{"formula": "rock-salt GaN co-doped with 12.5 at.% Zn and 12.5 at.% Sn (cation basis)", "case": "0 GPa, Ga₃₆Zn₆Sn₆N₄₈ quasirandom supercell, single configuration", "xc": "HSE06 on r2SCAN+rVV10 geometries", "remark": "not checked against measurements", "VBM relative to wurtzite, aligned at the anions [eV]": -0.17, "E_CBM − E_CBM(wurtzite), aligned at the anions [eV]": -0.40}